1. low-density a-InGaZnO₄ (ρ = 4.75 g/cm³), O atom (bonded to 2 Ga and 1 Zn; 3.45 Å from the defect) at an O vacancy holding two H (charge +2; as one H on metal and a hydroxyl; the missing O was bonded to 1 Ga and 2 Zn; nearest metals Ga at 1.8 Å, Zn at 2.5 Å, Zn at 2.8 Å, In at 3.1 Å and Ga at 3.7 Å): r²SCAN (remark: not checked against measurements; a learned potential made the glass; without the cell's charged background, about 0.2 eV higher per unit of positive charge; with the core hole its sign may differ) O 1s binding energy shift in the initial-state approximation, relative to the O mean in the pristine film 0.11 eV, initial-state contribution to the O 1s binding energy shift, referenced to the same atom with no defect present 0.10 eV
2. am-SiO₂ with a surface OH concentration of 4.1 per nm², C atom (in C3H7AlO; bonded to H, O and 2 C) of the adsorbed product of the step O-H* + O-AlMe(OiPr)* → (O)2Al(OiPr)* + CH4 (earlier: AlMe2(OiPr) monomer binds at O-H and loses Me as CH4), θ = 0.69 nm⁻²: PBEsol ΔSCF on r2SCAN+rVV10 geometries (remark: its lab check passed, but had no case like this; one small patch, and a learned potential made the glass; the surface is metastable, as it has a lower form; the product may have lower forms) C 1s XPS peak position on a binding-energy scale zeroed at the adsorbate-free surface's vacuum level and calibrated with one measured line 292.50 eV